At the r2SCAN with semicore states level, a Ga atom (bonded to 4 O at 1.81 to 1.89 Å) (the higher in coupling of 2 such) in a-In-Ga-O (cation ratio In:Ga = 1:5) (defect-free, melt-quenched sample 4) (remark: such values missed their lab check; a learned potential made the glass) shows a ⁷¹Ga QCC (C_Q) of 20.1 MHz.

At the LAK on r2SCAN geometries level, a Ga atom (bonded to 4 O; 2.46 Å from the defect) at an O vacancy holding two H (charge +2; as one H on metal and a hydroxyl; the missing O was bonded to 2 Ga and 1 Zn; nearest metals Ga at 1.6 Å, Zn at 2.7 Å, Ga at 2.8 Å, Ga at 2.8 Å and Ga at 3.1 Å) in amorphous 1:2:1 indium-gallium-zinc oxide (remark: such values missed their lab check; a learned potential made the glass; the sign means little, as η is near 1) shows a ⁷¹Ga QCC (C_Q) of -21.8 MHz.

At the RPBE on r2SCAN geometries level, Ir solute in NiSi2 (nickel disilicide) in No. 225 (chemical-potential range limited by precipitation of the pure elements or by vacancies forming spontaneously, without other compounds as competing phases) (remark: not checked against measurements) shows an equilibrium E_a for interstitial diffusion from the ground-state site, Ni-rich of 4.03 eV and an equilibrium E_a for interstitial diffusion from the ground-state site, Si-rich of 4.76 eV.

According to r2SCAN on r2SCAN+rVV10 geometries, a surface Cu atom (bonded to 7 Cu, and to C of the adsorbate; 0.1 Å above the adsorbate-free surface's top heavy atom) beside the adsorbed product of the step AlMe3 → AlMe2* + Me* on adsorbate-free Cu(110) (θ = 0.93 nm⁻²) (remark: the product may have lower forms) has a Cu Bader charge (ground state) of 0.17 e and a Cu Bader charge (core-hole state, incl. hole charge) of 0.65 e.

At the harmonic transition-state theory on rev-vdW-DF2 level, Al(N(CH3)2)3* + Ti(CH3)Cl3* → Al(N(CH3)2)3Cl* + Ti(CH3)Cl2* on the Al-terminated Al3Ti(110) surface (remark: this method missed its lab check on barriers) shows a log10 of the forward rate constant in s⁻¹ at 200 °C, per site at unit coverages of -0.8, a log10 of the forward rate constant in s⁻¹ at 300 °C, per site at unit coverages of 1.8, a log10 of the forward rate constant in s⁻¹ at 400 °C, per site at unit coverages of 3.5 and a log10(k_rev/s⁻¹) at 300 °C, per site at unit coverages of 7.2.

At the rev-vdW-DF2 level, a bilayer of GaSe-type GaInSe2 (Se-In-Ga-Se from the bottom) on GaSe-type GaInSe2 (Se-Ga-In-Se from the bottom) sliding from AbbA BccB to AbbA CaaC stacking (registry given bottom first, anions in caps) (remark: not checked against measurements; sensitive to the choice of valence shells) shows an E_DW (shear wall, FK model) of 0.617 eV/nm, a tensile domain wall energy (Frenkel-Kontorova model) of 1.006 eV/nm and a FK-model width of a tensile domain boundary of 6.29 nm.

At the HSE06-D3(BJ)//r2SCAN+rVV10 level, the etch step (*O)SiF3 + H2O(g) → *OH + SiF3(OH)(g) (H2O breaking the last Si-O back bond; once the site has reacted with 3 HF) on bare α-quartz SiO2(0001), dangling bonds closed as Si–O–Si bridges (1.44 nm² surface cell) (remark: r2SCAN+rVV10 missed its lab check on barriers) shows an activation barrier relative to the adsorbed reactants of 1.35 eV, a ΔE_TS vs. isolated reactants of 0.78 eV and a reverse barrier height measured from the adsorbed product state of 1.23 eV.

According to ωB97X-D3(BJ), the gas-phase reaction Hf(N(CH3)2)3Cp + Si(NH2)4 → Hf(N(CH3)2)2(NH2)Cp + Si(NH2)3(N(CH3)2) (second reactant: a molecular model of an amino group; surface modeled: silicon nitride) has a Hf–N bond distance (reacting bond, first reactant) of 2.05 angstrom, a Mayer bond order of the reacting Hf-N bond in the first reactant of 1.04, a Hirshfeld atomic charge on hafnium in reactant 1 of 0.63 e, a Si–N bond length (reacting bond, second reactant) of 1.72 angstrom, a Mayer bond order (MBO) of the reactive Si–N bond in the second reactant of 1.18 and a q(Si) (Hirshfeld, second reactant) of 0.46 e.

At the DFT-HSE06 level, a missing oxygen atom with 2 added hydrogen atoms near the interface of SiO2 with the polar faces of Al0.25Ga0.75N (1.0 Å into amorphous SiO2 from interface 1 (metal-polar Al0.25Ga0.75N(0001)/SiO2)) (remark: one site in one model; includes a wider rearrangement of the stack; not checked against measurements) shows a binding energy against dissociation into 2 free H atoms (positive = bound), with charge +2 conserved of 5.68 eV and an E_b(2 H), free-atom reference, positive if bound, E_F = E_VBM + E_g/2 of Al0.25Ga0.75N of 5.68 eV.

At the DFT-HSE06 level, V_Y in cubic yttrium oxide (Y site, CN = 6 (O), d_avg = 2.28 Å, M = 1 μB (q = -2), 0 μB (q = -3)) (remark: one charge is never the lowest (negative U); the carrier changes its orbital on the way; such barriers missed their lab check, and real ones can be far lower) shows an E_b,n (classical, CC diagram, q = -2 before capture) of 1.43 eV and a Marcus-theory energy barrier to electron capture, initial charge -2 of 1.85 eV.

According to transition-state theory on r2SCAN+rVV10, the etch step (*N)2(*NH)SiF + HF(g) + HF(g) → (*N)(*NH)SiF2 + *NH + HF(g) (HF breaking the Si-N back bond (to *N), with a second HF as the proton's relay) on a-Si3N4 slab carrying 4.3 F and 4.3 NH per nm² of surface (Si site with initial bond lengths Si-F 1.59 Å and Si-N 1.69, 1.80, 1.84 Å, breaking the 1.80 Å bond, 1.16 nm² cell) (remark: this method missed its lab check on barriers; its edge-sharing tetrahedra may be unusually reactive; one patch of a glass that a learned potential made; one site of one small amorphous model; the surface is metastable, as it has a lower form) has a log10 of the rate constant in s⁻¹ for passage from the adsorbed state through the TS at 25 °C of -8.6, a log10 of the rate constant in s⁻¹ for passage from the adsorbed state through the TS at 250 °C of 0.0 and a log10 of the rate constant in s⁻¹ for passage from the adsorbed state through the TS at 600 °C of 4.5.

At the PBE0-D4//rev-vdW-DF2 level, the Fe(C7H4F6P)2 crystal (crystalline molecular solid, C2/c symmetry, primitive-cell Z = 2) (remark: the same calculation in rev-vdW-DF2 missed its lab check on differences between like compounds; melting and decomposition are ignored; this method overstates metal-organics' vapor pressures, on average over tenfold) shows a log10 vapour pressure (Pa) at 25 °C of 1.0, a log10 vapour pressure (Pa) at 50 °C of 2.2, a log10 vapour pressure (Pa) at 100 °C of 4.3, a log10 vapour pressure (Pa) at 150 °C of 5.8 and a T_subl at p_sat = 1 Torr of 321 K.

At the DFT-HSE06 level, Be on Al's site next to Li on Al's site in wurtzite AlN in P63mc (charge -1, spin 1, about C1 symmetry, nucleus: Al with 4 N at 1.88 to 1.89 Å, 1.89 Å from the atom with the most spin) (remark: the isotropic part lacks core polarization) shows a ²⁷Al isotropic hyperfine coupling constant of -14.9 MHz and a b(²⁷Al) = (A_∥ − A_iso)/2 of 0.61 MHz.

According to DFT-r2SCAN, a Si dangling bond (backed by three Si, a centre of the Pb family) with added H near the interface of Si(001) surface covered with SiO2 (1.0 angstroms inside the silicon from interface 1) (remark: one site in one model; a lower structure may be missing; the same calculation in HSE06 missed its lab check) has a ΔE_pass (molecular H2 reference, E_F at Si midgap, negative if exothermic) of -1.17 eV.

At the B3LYP-D4/C-PCM level, the intermediate in the aqueous cleavage of the Si-Ge bond of SiH(GeH3)2-GeH3 (a cluster model of SiGe) by water (helped by H3PO4) (3 further explicit waters, etchant at 1 mol/L, direct path with no adduct; at this point: with the bond broken and a new group on the center) shows a d(Si–Ge) for the bond to the leaving group of 5.011 angstrom, a Si-O bond length (entering group) of 1.679 angstrom and an angle between the newly formed bond and the leaving-group bond of 59 degrees.

At the RPBE//rev-vdW-DF2 level, the reaction AlH3(N(CH3)3)* → AlH2(N(CH3)3)* + H* on Mo(110) precovered with 3.6 N(CH3)2 per nm² (surface cell area 1.12 nm²) (remark: the layer rearranges into a higher form than its reference, and a lower one may exist) shows a saddle-point energy with respect to the gaseous reactant of -0.46 eV and a transition-state destabilisation relative to the clean surface, both energies referenced to the gas (positive = less stable) of 2.05 eV.

According to ωB97M-V//r2SCAN+rVV10, the ligand transfer F* + Si(CH3)3(NMe2) → NMe2* + SiF(CH3)3, which hands NMe2 to a top Sc atom (originally bonded to 5 F) on fivefold site on the (100) surface of ScF3 (1.62 nm² surface cell) (remark: not checked against measurements) has an energy of adsorption before the reaction step (negative if bound) of -1.80 eV, an energy of the adsorbed product state with respect to the separated reactants of -0.44 eV and a ΔE_rxn (separated reactants → separated products, lowest-energy surface configuration found) of -0.01 eV.

According to DFT-HSE06, Rh on Zr's site in ZrSiO4 in I41/amd (remark: the carriers may be the host's own; a charge may not be stable) has a highest stable defect charge state of 3 e and a q_min (lowest stable charge state) of -3 e.

At the r2SCAN+rVV10 level, a bilayer of GaSe-type GaInTe2 (Te-In-Ga-Te from the bottom) on GaSe-type GaInTe2 (Te-Ga-In-Te from the bottom) sliding from AbbA BccB to AbbA CaaC stacking (sites lettered from the bottom, anions in capitals) (remark: not checked against measurements) shows an E_DW (shear wall, FK model) of 0.647 eV/nm, a tensile domain wall energy (Frenkel-Kontorova model) of 1.062 eV/nm and a FK-model width of a tensile domain boundary of 6.48 nm.

According to DFT-r2SCAN, Zn_Ta in Ta5N6 in No. 193 (lowest-energy inequivalent site) has a Bader charge on Zn of 1.26 e, a Zn magnetic moment of 0 μ_B, a defect relaxation volume of -1.0 Å3 and a closest Zn-N contact of 2.15 angstrom.

According to BEEF-vdW on rescaled rev-vdW-DF2 geometries, H at a subsurface interstitial site of Sc-terminated ScSi(010) (axes c < a < b, the most weakly bound atom of an adsorbed layer of 10.3 H atoms/nm² (6 per cell), with the others left on the surface, most stable site 2.15 to 4.3 Å deep) (remark: the same calculation in rev-vdW-DF2 missed its lab check on pure metals) has an energy with respect to surface-adsorbed H of -0.07 eV.

At the transition-state theory on RPBE//r2SCAN+rVV10 level, the etch step (*Ge)(*GeH)GeBr2 → the surface without it + GeBr2(g) (GeBr2 leaving; once the site has reacted with 1 HBr) on hydrogen-terminated germanium (110) with one Ge-H bond per top-layer atom (1.36 nm² surface cell) (remark: r2SCAN+rVV10 missed its lab check on barriers) shows a decadic logarithm of the rate coefficient in s⁻¹ for passage over the barrier at 25 °C of 10.5 and a decadic logarithm of the rate coefficient in s⁻¹ for passage over the barrier at 250 °C of 12.1.

At the HISS level, H_i in zinc-blende ZnSe in No. 216 (spin-polarized, total moment 1 μB at charge state 0 and 0 μB at charge state -1) (remark: one charge is never the lowest (negative U); one vibration describes it poorly; such barriers missed their lab check, and real ones can be far lower) shows an E_b,n (classical, CC diagram, q = 0 before capture) of 0.07 eV, a Marcus-theory energy barrier to electron capture, initial charge 0 of 0.03 eV and a nonradiative hole capture barrier in the Marcus approximation, charge state -1 before capture of 0.03 eV.

According to rev-vdW-DF2, CH3OH adsorbed on Ru(0001) precovered with 5.9 CO per nm² (1.02 nm² cell) (remark: this method missed its lab check on clean surfaces) has an E_ads (negative if bound) of -1.06 eV and a ΔΔE_ads vs. clean surface (positive = weaker binding) of -0.30 eV.